Computed values

At the PBEsol level, ordered LiAl0.5In0.5Se2 [I-4] shows an effective mass of electrons of 0.25 m₀.
According to LDA, MgSiO3 [C2/m] has an effective mass of electrons of 0.39 m₀.
According to LDA, LiInO2 (lithium indium oxide) [R-3m] has an effective mass of electrons of 0.33 m₀.
According to LDA, Ga4Al2P3SbAs2 [Cm] has an effective mass of electrons of 0.21 m₀.